{"formula": "hexagonal tungsten disulfide (WS2)", "sg": "No. 194", "xc": "full matrix elements in PBEsol, on HSE06's bands", "mobility of electrons from a full-matrix-element calculation [cm² V⁻¹ s⁻¹]": 360, "μp (full-matrix-element calculation) [cm² V⁻¹ s⁻¹]": 1200}
{"formula": "cadmium silicon phosphide chalcopyrite", "xc": "full matrix elements in PBEsol, on HSE06's bands", "mobility of electrons from a full-matrix-element calculation [cm² V⁻¹ s⁻¹]": 550, "μp (full-matrix-element calculation) [cm² V⁻¹ s⁻¹]": 340}
{"formula": "spinel cadmium aluminate", "xc": "full matrix elements in PBEsol, on HSE06's bands", "mobility of electrons from a full-matrix-element calculation [cm² V⁻¹ s⁻¹]": 280}
{"formula": "cubic CdSc2Se4", "sg": "No. 227", "xc": "full matrix elements in PBEsol, on HSE06's bands", "mobility of electrons from a full-matrix-element calculation [cm² V⁻¹ s⁻¹]": 260}
{"formula": "LiNbO3-type zinc metastannate", "sg": "No. 161", "xc": "full matrix elements in PBEsol, on HSE06's bands", "mobility of electrons from a full-matrix-element calculation [cm² V⁻¹ s⁻¹]": 240}
{"formula": "GaAlN2", "sg": "P3m1", "xc": "full matrix elements in PBEsol, on HSE06's bands", "mobility of electrons from a full-matrix-element calculation [cm² V⁻¹ s⁻¹]": 1100}
{"formula": "ZrCuSiAs-type LaZnAsO", "sg": "P4/nmm", "xc": "full matrix elements in PBEsol, on HSE06's bands", "mobility of electrons from a full-matrix-element calculation [cm² V⁻¹ s⁻¹]": 180}
{"formula": "CuAu-ordered GaAlAs2", "sg": "P-4m2", "case": "carriers: both", "xc": "full matrix elements in PBEsol, on HSE06's bands", "mobility of electrons from a full-matrix-element calculation [cm² V⁻¹ s⁻¹]": 1700, "μp (full-matrix-element calculation) [cm² V⁻¹ s⁻¹]": 260}
{"formula": "ZrSiO4", "sg": "I41/amd", "case": "carriers: electrons", "xc": "full matrix elements in PBEsol, on HSE06's bands", "mobility of electrons from a full-matrix-element calculation [cm² V⁻¹ s⁻¹]": 5}
{"formula": "chalcopyrite AgAlS2", "sg": "I-42d", "xc": "full matrix elements in PBEsol, on HSE06's bands", "mobility of electrons from a full-matrix-element calculation [cm² V⁻¹ s⁻¹]": 310}
{"formula": "hexagonal scandium oxysulfide (Sc2O2S)", "sg": "No. 194", "xc": "full matrix elements in PBEsol, on HSE06's bands", "mobility of electrons from a full-matrix-element calculation [cm² V⁻¹ s⁻¹]": 73, "μp (full-matrix-element calculation) [cm² V⁻¹ s⁻¹]": 30}
{"formula": "KMgP", "sg": "P4/nmm", "xc": "full matrix elements in PBEsol, on HSE06's bands", "mobility of electrons from a full-matrix-element calculation [cm² V⁻¹ s⁻¹]": 210, "μp (full-matrix-element calculation) [cm² V⁻¹ s⁻¹]": 12}
{"formula": "tetragonal CuHg2BS4", "sg": "No. 82", "xc": "full matrix elements in PBEsol, on HSE06's bands", "mobility of electrons from a full-matrix-element calculation [cm² V⁻¹ s⁻¹]": 530}
{"formula": "orthorhombic ZnSiAsP", "sg": "No. 24", "xc": "full matrix elements in PBEsol, on HSE06's bands", "mobility of electrons from a full-matrix-element calculation [cm² V⁻¹ s⁻¹]": 350}